{"formula": "Gd- and Nb-codoped o-ZrO2 (Pca2₁), Gd at 6.25% and Nb at 6.25% of the cation sublattice", "case": "stress-free, one quasi-random Zr28Gd2Nb2O64 cell", "xc": "r²SCAN+rVV10", "crystal volume per cation-sublattice site [Å³]": 34.15, "mean polar shift of the anions from ideal fluorite positions [Å]": 0.286}
{"formula": "pristine monoclinic ZrO2(-111) slab after swapping 1.5 O atoms per nm² for 2 F atoms each", "case": "1.33 nm² cell", "xc": "r²SCAN+rVV10", "broken back-bond count per simulation cell": 0.0}
{"formula": "the gas-phase reaction InH2(nPr) → InH2 + nPr", "xc": "PBE0-D3(BJ)", "d(In-C) to the leaving ligand in the reactant [Å]": 2.168, "total bond order to the leaving ligand (Wiberg-Mayer analysis)": 0.87, "relaxed force constant of the dissociating bond [N/m]": 182, "q_Bader(LG), reactant (LG = leaving group) [e]": -0.37, "ΔE_elec for dissociation into unrelaxed fragments [kJ mol⁻¹]": 288}
{"formula": "bare (0001) face of beta-Si3N4", "case": "Cl atom (bonded to Si of the surface) of reacted SiH2Cl2 (split into ClH2Si (on N and Si) and Cl (on Si)), coverage 0.67 per nm²", "xc": "r²SCAN ΔSCF on r²SCAN+rVV10 geometries", "remark": "not checked against measurements; the surface is metastable, as it has a lower form; other products may be lower", "Cl 2p3/2 core-level shift (CLS) from the line of Cl bound to Si in gas-phase SiH2Cl2 [eV]": -1.30, "ΔBE_initial(Cl 2p3/2) vs. Cl bonded to Si in SiH2Cl2(g) [eV]": 0.10, "final-state term of ΔBE(Cl 2p3/2) vs. gas-phase SiH2Cl2 (reference Cl bonded to Si) [eV]": -1.40}
{"formula": "a free-standing (110) film of 4 cation layers cut from rutile (P42/mnm) TiO2", "case": "2×1 cell, with 2 NH3 taken up on each face per 38 Å² cell", "xc": "r²SCAN on r²SCAN+rVV10 geometries", "remark": "not checked against measurements", "surface energy σ (mean of both faces, relative to the crystal and free NH3 at 0 K) [J/m²]": 0.0, "ΔE per adsorbed NH3 with respect to the clean film (negative when adsorption is favored) [eV]": -0.754}
{"formula": "F-atom loss on electron ionization of gaseous TiHF3 (products: TiHF2⁺ + F + 2 e⁻)", "xc": "PBE0-D3(BJ)//ωB97X-D3(BJ)", "remark": "not checked against measurements", "minimum energy thermochemically required for the reaction at 0 K [eV]": 14.80}
{"formula": "the gas-phase dissociative electron attachment e⁻ + Ti(OMe)3 → Ti(OMe)2 + OCH3⁻", "xc": "ωB97M-V//ωB97X-D3(BJ)", "remark": "not checked against measurements", "minimum energy thermochemically required for the reaction at 0 K [eV]": 3.08}
{"formula": "Cu(111) (clean surface)", "case": "reaction Hacac → acac* + H* (by O-H scission; Hacac = acetylacetone (enol)), 0.88 nm² cell", "xc": "r²SCAN+rVV10", "remark": "this method missed its lab check on barriers", "activation barrier relative to the adsorbed state [eV]": 1.00, "E_TS − E(separated reactants) [eV]": 0.19}
{"formula": "surface reaction IrCl2(ads) + H(ads) → IrCl(ads) + HCl(ads) on Ir(111)", "xc": "harmonic transition-state theory on optB88-vdW//rev-vdW-DF2", "remark": "the same calculation in rev-vdW-DF2 missed its lab check on barriers", "log10 of the site-normalized backward rate constant in s⁻¹ at unit coverages, 300 °C": 11.9}
{"formula": "isolated neutral Fe–Ni atom pair", "case": "lowest electronic state found, the interaction energy over the bare nuclei's repulsion", "xc": "scalar-relativistic r²SCAN", "remark": "not checked against measurements", "screening function φ(1.2 Å)": 0.00260, "screening function φ(1.3 Å)": 0.00160, "screening function φ(1.4 Å)": 0.000905, "screening function φ(1.5 Å)": 0.000429, "screening function φ(1.6 Å)": 0.000106, "screening function φ(1.8 Å)": -0.000245}
{"formula": "bare Al(111) slab", "case": "N atom (in C2H6N; bonded to 2 C, and to Al of the surface) of the adsorbed product of the step Hf(NMe2)4 → Hf(NMe2)3* + NMe2*, coverage 0.91 per nm²", "xc": "r²SCAN on r²SCAN+rVV10 geometries", "remark": "the product may have lower forms", "ground-state q_Bader(N) [e]": -1.50, "Bader atomic charge q(N) in the core-hole final state, hole charge counted [e]": -1.31, "adsorbate Bader electron gain in the core-hole state (overstates charge transfer)": 0.45}
{"formula": "amorphous In-Zn mixed oxide with a molar In-to-Zn ratio of 1:3", "case": "O atom (bonded to 2 In and 2 Zn; 3.19 Å from the defect) at interstitial H (charge -1; as a hydroxyl; nearest metals In at 2.4 Å, Zn at 2.5 Å, Zn at 2.6 Å, Zn at 2.8 Å and Zn at 2.9 Å)", "xc": "LAK on r²SCAN geometries", "remark": "such values missed their lab check; a learned potential made the glass; it may ionize in a larger cell; metals trap two of the electrons, and in HSE06 such forms are almost never as stable as charge +1; includes a lasting rearrangement of the glass", "C_Q (e²qQ/h) of ¹⁷O [MHz]": 1.73}
{"formula": "ScI2 adsorbed on the Al/Sc-terminated Al3Sc(111) surface", "xc": "rev-vdW-DF2", "net adsorbate charge (Bader partitioning of the electron density) [e]": 0.05, "adsorption-induced work function change at a coverage of one adsorbate per 1.16 nm² [eV]": -0.02, "ω_max of the adsorbate (harmonic) [cm⁻¹]": 229}
{"formula": "C2H2 adsorbate on Si-terminated RhSi(011) with the MnP structure (lattice axes b < a < c)", "xc": "rev-vdW-DF2", "change in zero-point energy upon adsorption [eV]": 0.11, "net adsorbate charge (Bader partitioning of the electron density) [e]": -1.37, "adsorption-induced work function change at a coverage of one adsorbate per 1.58 nm² [eV]": -0.06, "ω_max of the adsorbate (harmonic) [cm⁻¹]": 3020}
{"formula": "tin-doped ZrO2, orthorhombic, space group Pbcn (No. 60), 25% cation-site doping", "case": "stress-free, one quasi-random Zr24Sn8O64 cell", "xc": "r²SCAN+rVV10", "remark": "not checked against measurements", "pseudocubic short-axis length [Å]": 4.956, "median of the three pseudocubic lattice parameters [Å]": 5.199, "longest pseudocubic lattice parameter [Å]": 5.667}
{"formula": "gaseous GaMe2(NEtMe)⁻", "case": "doublet, anion of: (ethylmethylamido)dimethylgallium", "xc": "ωB97X-D3(BJ)", "remark": "the ion is at best metastable", "zero point energy (ZPE) [eV]": 4.892}
{"formula": "C–Si bond scission of adsorbed SiC to C* and Si* on Ru(10-15)", "xc": "optB88-vdW//rev-vdW-DF2", "remark": "the same calculation in rev-vdW-DF2 missed its lab check", "transition-state energy relative to the adsorbed reactant [eV]": 0.13}
{"formula": "isolated neutral Ba–Bi atom pair", "case": "lowest electronic state found, spin-unrestricted", "xc": "scalar-relativistic PBE0", "remark": "unlike r2SCAN's", "difference between the numbers of majority- and minority-spin electrons at 0.7 Å": 3}
{"formula": "amorphous InGaZnO4", "case": "Zn atom (bonded to 5 O at 1.95 to 2.42 Å), defect-free, quenched sample 8", "xc": "r²SCAN", "remark": "such values missed their lab check; a learned potential made the glass", "electric quadrupole interaction constant C_Q(⁶⁷Zn) [MHz]": 30.7, "η (EFG)": 0.53}
{"formula": "gas-phase dissociation SiMe(CF3)⁻ → Si(CF3)⁻ + CH3", "xc": "ωB97M-V//ωB97X-D3(BJ)", "remark": "not checked against measurements", "energy change on dissociation at 0 K [eV]": 2.86}
{"formula": "substrate-free alpha-Al2O3 film (R-3c corundum) with (11-20) orientation and 6 layers of cations", "case": "indexed on a 4.8 × 4.8 × 13.0 Å cell, with 2 NH3 taken up on each face per 36 Å² cell", "xc": "r²SCAN+rVV10", "remark": "the same calculation in HSE06 missed its lab check; sensitive to the arrangement of H; the k-mesh can miss a band edge", "depth of the bulk valence band maximum below the average of the two surface vacuum levels [eV]": 5.52}
{"formula": "amorphous In-Ga mixed oxide with a molar In-to-Ga ratio of 3:1", "case": "O atom (bonded to 4 In; 3.91 Å from the defect) at interstitial H (charge +1; as a hydroxyl; nearest metals Ga at 2.5 Å, In at 2.7 Å, Ga at 2.9 Å, Ga at 3.2 Å and In at 3.2 Å)", "xc": "r²SCAN", "remark": "such values missed their lab check; a learned potential made the glass", "C_Q (e²qQ/h) of ¹⁷O [MHz]": 2.91, "η (EFG)": 0.75}
{"formula": "hexagonal LuNiAl", "sg": "P-62m", "case": "r2SCAN structure", "xc": "r²SCAN", "v_F (Fermi-surface average) [×10⁵ m/s]": 4.70}
{"formula": "α-GaN", "case": "Mo_Ga defect, charge +3, no free-carrier scattering, 1e20 defects/cm³, averaged over directions", "xc": "r²SCAN + T-matrix and Boltzmann transport", "remark": "this method missed its lab check on dopants that give free carriers", "κ_lat at 300 K with the defects modeled as pure mass disorder [W/m·K]": 202}